Computed values

[DFT (r2SCAN)] Y₂Si (Pnma), (001)-oriented surface: surface energy γ = 1.10 J m⁻²
[DFT (r2SCAN)] fcc Fe (Fm-3m), (331) surface: surface energy γ = 2.43 J m⁻²; vs experimental value: Fe (γ, Fm-3m): mean surface energy = 2.1 J/m² (polycrystal)
[DFT (r2SCAN)] monoclinic Cu₆Sn₅, (102)-oriented surface: surface energy γ = 0.81 J m⁻²
[DFT (r2SCAN)] ordered In₀.₁₂₅Ga₀.₈₇₅N (Cm), (001)-oriented surface: surface energy γ = 1.74 J m⁻²
[DFT (r2SCAN)] SrYIn (P6₃/mmc), (101̄3)-oriented surface: surface energy γ = 0.72 J m⁻²
[DFT (r2SCAN)] KBaVO4 (Pnma), (101) surface: surface energy γ = 0.51 J m⁻²
[DFT (LDA)] ThWSi₂ (Pnma), (101)-oriented surface: surface energy γ = 1.96 J m⁻²
[DFT (r2SCAN)] Ti6Rh7Ga16 (Fm-3m), (111) surface: surface energy γ = 1.51 J m⁻²
[DFT (r2SCAN)] SrCa2P2 (P-3m1), (10-11) surface: surface energy γ = 0.57 J m⁻²
[DFT (r2SCAN)] Y₃BiO₇ (Cmcm), (011)-oriented surface: surface energy γ = 0.89 J m⁻²
[DFT (r2SCAN)] ScCoAl (Cmcm), (001) surface: surface energy γ = 1.79 J m⁻²
[DFT (r2SCAN)] Mg4PdAl3Cr4S16 (P2/m), (001) surface: surface energy γ = 0.74 J m⁻²
[DFT (r2SCAN)] Mn₅FeCo₆ (Cmmm), (132)-oriented surface: surface energy γ = 2.45 J m⁻²
[DFT (r2SCAN)] clinopyroxene magnesium metagermanate, (010)-oriented surface: surface energy γ = 1.04 J m⁻²
[DFT (r2SCAN)] ordered Hf₀.₅Zr₀.₅N (R3̄m), (101̄4)-oriented surface: surface energy γ = 1.62 J m⁻²
[r²SCAN+rVV10] YInTe₃ (Cmc2₁), (010)-oriented surface: surface energy γ = 0.12 J m⁻²